DFT results

compound  symmetry  case  method  remark  result
α-quartz SiO2  P3221, trigonal  Hf incorporated on the Si sublattice adjacent to the O self-interstitial (Hf_Si–O_i), charge -1, spin 1/2, about C1 symmetry, nucleus: O with 2 Si at 1.59 to 1.61 Å, 2.61 Å from the atom with the most spin  DD-PBE0 on HSE06 geometries  -  isotropic ¹⁷O hyperfine constant A_iso -11.3 MHz; ¹⁷O anisotropic HFCC A_aniso (A∥ = A_iso + 2A_aniso) -2.57 MHz; e²qQ/h for ¹⁷O -5.82 MHz; site spin magnetisation (Voronoi-cell integration) 0.013 electrons
α-Al2O3  R-3c, rhombohedral  O self-interstitial (O_i), charge +2, spin 1, about C1 symmetry, nucleus: O with 1 O at 1.33 Å and 3 Al at 1.88 to 2.18 Å, 1.33 Å from the atom with the most spin  PBEsol on HSE06 geometries  a lower, rearranged state exists; the ground state is unsure  isotropic ¹⁷O hyperfine constant A_iso -6.35 MHz; ¹⁷O anisotropic HFCC A_aniso (A∥ = A_iso + 2A_aniso) -15.5 MHz; e²qQ/h for ¹⁷O -14.1 MHz; site spin magnetisation (Voronoi-cell integration) 0.260 electrons
InGaZnO4  P2/m, monoclinic  Pt incorporated on the Ga sublattice (Pt_Ga), Ga and Zn ordered in rows, charge 0, spin 1/2, about Cs symmetry, nucleus: O with 2 Zn at 1.97 Å, 1 Ga at 2.02 Å and 1 Pt at 2.18 Å, 2.18 Å from the atom with the most spin  r2SCAN on HSE06 geometries  in a test radical the isotropic part was over 25% off the all-electron value  isotropic ¹⁷O hyperfine constant A_iso -113 MHz; ¹⁷O anisotropic HFCC A_aniso (A∥ = A_iso + 2A_aniso) -38.3 MHz
rutile TiO2  -  Fe incorporated on the Ti sublattice (Fe_Ti), charge +1, spin 3/2, about C2v symmetry, nucleus: O with 3 Ti at 1.92 to 2.03 Å, 3.54 Å from the atom with the most spin, mean of 2 alike  r2SCAN on HSE06 geometries  this charge is never the stable one; the ground state is unsure; in a test radical the isotropic part was over 25% off the all-electron value  isotropic ¹⁷O hyperfine constant A_iso -0.32 MHz; ¹⁷O anisotropic HFCC A_aniso (A∥ = A_iso + 2A_aniso) -0.49 MHz
zincite (ZnO)  -  Fe incorporated on the Zn sublattice (Fe_Zn), charge +1, spin 5/2, about C3v symmetry, nucleus: O with 1 Fe at 1.90 Å and 3 Zn at 2.03 Å, 1.9 Å from the atom with the most spin, mean of 4 alike  r2SCAN on HSE06 geometries  in a test radical the isotropic part was over 25% off the all-electron value  isotropic ¹⁷O hyperfine constant A_iso -14.3 MHz; ¹⁷O anisotropic HFCC A_aniso (A∥ = A_iso + 2A_aniso) -2.14 MHz
monoclinic HfO2  P21/c, monoclinic  As incorporated on the O sublattice (As_O), charge 0, spin 1/2, on the O site with 3 Hf at a mean 2.08 Å, about C1 symmetry, nucleus: O with 3 Hf at 2.06 to 2.14 Å, 3.14 Å from the atom with the most spin  PBEsol on HSE06 geometries  this charge is never the stable one  isotropic ¹⁷O hyperfine constant A_iso -8.85 MHz; ¹⁷O anisotropic HFCC A_aniso (A∥ = A_iso + 2A_aniso) -3.34 MHz; e²qQ/h for ¹⁷O -0.67 MHz; site spin magnetisation (Voronoi-cell integration) 0.033 electrons
monoclinic ZrO2  -  Fe incorporated on the Zr sublattice (Fe_Zr), charge +1, spin 5/2, about C1 symmetry, nucleus: O with 1 Fe at 1.80 Å and 2 Zr at 2.17 to 2.21 Å, 1.8 Å from the atom with the most spin  r2SCAN on HSE06 geometries  in a test radical the isotropic part was over 25% off the all-electron value  isotropic ¹⁷O hyperfine constant A_iso -7.81 MHz; ¹⁷O anisotropic HFCC A_aniso (A∥ = A_iso + 2A_aniso) -4.30 MHz
HfZrO4  Pc  N on O's site next to a vacancy of O, polar orthorhombic phase, Hf and Zr in alternate (001) planes, charge 0, spin 1/2, on the O site with 1 Hf and 2 Zr at a mean 2.11 Å and the O site with 2 Hf and 2 Zr at a mean 2.19 Å, about C1 symmetry, nucleus: O with 2 Zr at 2.06 to 2.13 Å and 1 Hf at 2.14 Å, 2.13 Å from the atom with the most spin  HSE06 hybrid DFT  -  isotropic ¹⁷O hyperfine constant A_iso -7.83 MHz; ¹⁷O anisotropic HFCC A_aniso (A∥ = A_iso + 2A_aniso) -3.05 MHz; e²qQ/h for ¹⁷O 1.08 MHz; electric field gradient asymmetry parameter 0.71; site spin magnetisation (Voronoi-cell integration) 0.045 electrons; local s-channel spin population (PAW-sphere projection) 0.001 electrons
MgO  Fm-3m  vacancy of Mg next to a vacancy of O, charge -1, spin 1/2, about C4v symmetry, nucleus: O with 5 Mg at 1.99 to 2.06 Å, 4.81 Å from the atom with the most spin, mean of 4 alike  DD-PBE0 on HSE06 geometries  -  isotropic ¹⁷O hyperfine constant A_iso -7.99 MHz; ¹⁷O anisotropic HFCC A_aniso (A∥ = A_iso + 2A_aniso) -1.61 MHz; e²qQ/h for ¹⁷O 1.30 MHz; site spin magnetisation (Voronoi-cell integration) 0.013 electrons
bixbyite In2O3  -  Co incorporated on the In sublattice (Co_In), charge 0, spin 2, on the In site with 6 O at a mean 2.18 Å, about S6 symmetry, nucleus: O with 1 Co at 2.06 Å and 3 In at 2.16 to 2.23 Å, 2.06 Å from the atom with the most spin, mean of 6 alike  DD-PBE0 on HSE06 geometries  -  isotropic ¹⁷O hyperfine constant A_iso -12.4 MHz; ¹⁷O anisotropic HFCC A_aniso (A∥ = A_iso + 2A_aniso) -4.27 MHz; site spin magnetisation (Voronoi-cell integration) 0.115 electrons
β-Ga2O3  -  Cr incorporated on the Ga sublattice (Cr_Ga), charge +2, spin 1/2, on the Ga site with 4 O at a mean 1.84 Å, about Cs symmetry, nucleus: O with 1 Cr at 1.71 Å and 2 Ga at 1.92 to 2.13 Å, 1.71 Å from the atom with the most spin, mean of 2 alike  r2SCAN on HSE06 geometries  in a test radical the isotropic part was over 25% off the all-electron value  isotropic ¹⁷O hyperfine constant A_iso 1.73 MHz; ¹⁷O anisotropic HFCC A_aniso (A∥ = A_iso + 2A_aniso) -9.41 MHz
hexagonal La2O3  P-3m1, trigonal  O vacancy adjacent to an O vacancy (V_O–V_O), charge -2, spin 1, on the O site with 6 La at a mean 2.73 Å and the O site with 4 La at a mean 2.39 Å, about Cs symmetry, nucleus: O with 4 La at 2.32 to 2.43 Å, 4.58 Å from the atom with the most spin, mean of 2 alike  DD-PBE0 on HSE06 geometries  -  isotropic ¹⁷O hyperfine constant A_iso -0.66 MHz; ¹⁷O anisotropic HFCC A_aniso (A∥ = A_iso + 2A_aniso) -1.95 MHz; e²qQ/h for ¹⁷O 0.95 MHz; site spin magnetisation (Voronoi-cell integration) 0.040 electrons